Calculated properties

Crystal	Space group	Case	Functional	Result
CoNi2Cu	P4/mmm	(110) surface, 3.5 Å film	LDA	calculated energy band gap 0.00 eV
ZnIn6P5As2	C2	distant pair	PBEsol	pair interaction energy E_int (negative values indicate attraction) 0.062 eV
In4Al3P4As3	P1	neutral P-on-Al antisite defect (P(Al)) (next to 4 P), 28 atoms per supercell	r2SCAN	calculated largest eigenvalue gap in the neighborhood of the Fermi level 0.277 eV; calculated HOMO-LUMO gap 0.277 eV
Ba2GaSe	Cmcm	(001) slab, d_slab = 6.8 Å	r2SCAN	WF 2.06 eV
RhAuCuZn	F-43m	-	LDA	near-Fermi-level density of states (DOS, window half-width ≈ 0.2 eV) 0.217 states/eV per atom; ⟨v_F⟩ 8.081 10⁵ m/s
SrLaPt2As2	P-3m1	(11-20) slab, d_slab = 4.3 Å	BEEF-vdW	near-Fermi-level density of states (DOS, window half-width ≈ 0.2 eV) 0.371 states/eV per atom
Pt4Cu5Al	P-1	(001) slab, d_slab = 11.5 Å	r2SCAN	surface energy per unit area 1.90 J/m²
CsCl-type ruthenium monosilicide	-	Si-site W (W(Si)), site fraction 1/16	r²SCAN+SOC	substitution energy 2.99 eV